According to r2SCAN meta-GGA, a two-dimensional (2D) nanosheet of ZrSeTe (P3m1) (5L) has a calculated bandgap energy of 0.00 eV.
According to rev-vdW-DF2, a (10-10)-oriented surface of Fe2P-type Pd2Ge (t_film = 17.3 Å) (remark: doubtful: it includes the strain energy of another functional's geometry) has a surface energy per unit area of 1.50 J/m2.
At the r2SCAN+D3(BJ) level, a sheet of ZrMo2O8 (P-3m1) (1 layer) shows a mean nearest-neighbour distance of 1.782 Å, a height difference Δz between the highest and lowest atoms of 6.946 Å and a unit-cell edge length a of 5.893 Å.
According to EAM (force field), Ni2Pd2Co (I4mm) has a Hill shear modulus of 52.92 GPa, a Young's modulus (Voigt–Reuss–Hill average) of 143.0 GPa, a stiffness matrix element C11 of 244.2 GPa, a stiffness matrix element C12 of 95.33 GPa, a stiffness matrix element C13 of 143.3 GPa and a stiffness matrix element C33 of 187.8 GPa.
At the SevenNet-l3i5 (machine-learned potential) level, the (11-20) surface of hcp Fe (P63/mmc) (6.1 Å film) shows a surface energy per unit area of 2.29 J/m2. In the lab, Fe (Im-3m) shows a mean surface energy of 2.17 J/m².
According to DFT-LDA, Al3Lu (P63/mmc) has an electronic density of states near the Fermi level (within about 0.2 eV) of 0.362 states/eV per atom.
According to DFT-LDA, substitutional palladium on the gold site in AuLi2Ge (F-43m) (substitution level 1/8) (remark: doubtful: the k-mesh, or the interpolation on it, may be too coarse) has an electronic density of states near the Fermi level (within about 0.4 eV) of 0.258 states/eV per atom.
According to DFT (PBE), a (0001)-oriented surface of α-Ga2O3 (R-3c) (t_film = 4.5 Å) has a VBM depth below vacuum of 6.17 eV.
At the DFT-LDA level, Au3Rb2KSb2 (R-3m) shows a volume per atom of 28.9 Å³ per atom.
At the PBE+D3 level, a (11-20)-oriented surface of wurtzite AlSb (t_film = 8.7 Å) shows an E_vac − E_CBM of 3.71 eV. Experimentally, AlSb (cubic, F-43m) has an electron affinity of 3.6 eV.
According to DFT (PBE), W2NbTaO8 (Cmm2) has an electronic density of states near the Fermi level (within about 0.4 eV) of 0.365 states/eV per atom.
According to DFT (PBEsol), Ge substituting for As (site 1 of 4) in In5PAs4 (Cm) (1 in 12) has a unit-cell edge length a of 7.419 Å, a b lattice parameter of 4.286 Å, a c-axis lattice parameter of 17.62 Å, a mean distance between the dopant and its 4 nearest neighbours of 2.597 Å and an atomic volume change ΔΩ/Ω0 of 0.016 %.
According to DFT (PBE), a (010)-oriented surface of Ti2HfSi3C6 (Cm) (t_film = 4.8 Å) has a mean nearest-neighbour distance of 1.900 Å, a separation of the film's two opposite outermost atomic planes of 3.455 Å and a shortest interatomic distance of 1.810 Å.
At the DFT (PBEsol) level, Ti3CN2 (I4/mmm) shows a volume per atom of 9.5 Å³ per atom.
According to MEAM (force field), CuCo (P-3m1) has a stiffness matrix element C44 of 51.61 GPa, a Voigt-Reuss-Hill Poisson ratio ν_VRH of 0.335, a polycrystalline longitudinal sound velocity of 5.458 km/s, a speed of sound (shear waves, polycrystal) of 2.716 km/s and an elastic-constant Debye temperature TD of 402.3 K.
According to rVV10, MoZrTe4 (P21/m) has a unit-cell edge length a of 6.623 Å, a b lattice parameter of 3.746 Å, a c-axis lattice parameter of 14.10 Å, a mass density of 6.707 g cm⁻³, a mean nearest-neighbour distance of 2.845 Å and a cell angle beta (conventional cell) of 99.08 degrees.